DFT results

With DFT (PBEsol), we obtain for In2CoSc3 (110) in P4/mmm (4.5 Å slab) a calculated band gap of 0.00 eV.

With r2SCAN meta-GGA, we obtain for SnPb4S4Se (010) in Imm2 (5.9 Å slab) an electron affinity of 2.76 eV.

Calculations on a film with its surfaces parallel to the (010) planes of LaPTe (thickness ≈ 8 Å, indices referred to the ordered cell) with HISS+SOC yield a calculated band gap of 0.33 eV.

With r²SCAN+rVV10, we obtain for AlNi3La2Ge4 in P-4m2 a density of states within about 0.4 eV of the Fermi level of 0.384 states/eV per atom.